Calculated properties

substrate-free HfO2 film 5 cation layers thick, cut parallel to the (101) plane of the non-polar Pbcn crystal, indices in the a, b, c = 4.9, 5.7, 5.2 Å setting, adsorbate-free / HSE06 on r²SCAN+rVV10 geometries (remark: this method missed its lab check; the k-mesh can miss a band edge) / ionisation energy (from the bulk band edge, mean of both faces): 7.42 eV
freestanding ZrO2 membrane with (110) faces and 8 cation layers, derived from the polar oIII polymorph (Pca2_1), polar axis [001], H2O-covered surfaces (5 H2O/37 Å² each) / one-shot HSE06 on r²SCAN+rVV10 orbitals and geometries (remark: this method missed its lab check; some molecules are loosely bound and turn easily; sensitive to the arrangement of H; the k-mesh can miss a band edge) / ionisation energy (from the bulk band edge, mean of both faces): 6.50 eV